With PBEsol+DMFT, we obtain for TiGaSb in P4/nmm a max. long-lived d moment (PM state) of 0.264 μ_B, a maximum short-time (τ = 0) d-shell moment of 1.663 μ_B and a quasiparticle mass enhancement 1/Z of 1.203. Calculations on PtCoSi in P4/nmm with PBEsol+DMFT yield a max. long-lived d moment (PM state) of 0.225 μ_B, a maximum short-time (τ = 0) d-shell moment of 1.358 μ_B and a quasiparticle mass enhancement 1/Z of 1.381. With PBEsol+DMFT, we obtain for ZrMn2O6 in P-31m (P = 10 GPa) (remark: not the ground state) a max. long-lived d moment (PM state) of 2.888 μ_B and a maximum short-time (τ = 0) d-shell moment of 3.092 μ_B. Calculations on TiO2-II in Pbcn (shear strain of +5.4% between the [001] and [100] directions) with PBEsol+DMFT yield a max. long-lived d moment (PM state) of 0.024 μ_B and a maximum short-time (τ = 0) d-shell moment of 1.157 μ_B. Calculations on VSe2 in Pnma (on the lattice of HfSe2) with PBEsol+DMFT yield a max. long-lived d moment (PM state) of 1.469 μ_B, a maximum short-time (τ = 0) d-shell moment of 2.256 μ_B and a quasiparticle mass enhancement 1/Z of 2.910. Calculations on Ba2TiNbO6 in Fm-3m (P = 4 GPa) with PBEsol+DMFT yield a max. long-lived d moment (PM state) of 0.148 μ_B, a maximum short-time (τ = 0) d-shell moment of 1.426 μ_B and a quasiparticle mass enhancement 1/Z of 1.236. With PBEsol+DMFT, we obtain for ZrCo4Cu in F-43m a max. long-lived d moment (PM state) of 0.520 μ_B, a maximum short-time (τ = 0) d-shell moment of 1.503 μ_B and a quasiparticle mass enhancement 1/Z of 1.857. With PBEsol+DMFT, we obtain for Hf3NbCN3 in Immm a max. long-lived d moment (PM state) of 0.124 μ_B, a maximum short-time (τ = 0) d-shell moment of 1.634 μ_B and a quasiparticle mass enhancement 1/Z of 1.051.